{"compound": "alpha-quartz silica", "space_group": "P3221, trigonal", "system": "sulfur–oxygen defect pair (S(O)–O(i)), charge -2, atom: S with 1 Si at 1.97 Å, part of the defect", "method": "HSE06 ΔSCF on r2SCAN geometries", "remark": "such values missed their lab check, which had only other elements", "S 2p core-level shift with respect to S_O in the 0 charge state [eV]": -4.10}
{"compound": "2H-molybdenum disulfide", "system": "fluorine replacing sulfur (FS), 2H polytype, at the measured lattice, charge +1, atom: S with 3 Mo at 2.38 to 2.41 Å, 4.2 Å from the defect", "method": "PBEsol ΔSCF on r2SCAN geometries", "remark": "such values missed their lab check, which had only other elements", "S 2p core-level shift relative to the perfect crystal [eV]": 0.48}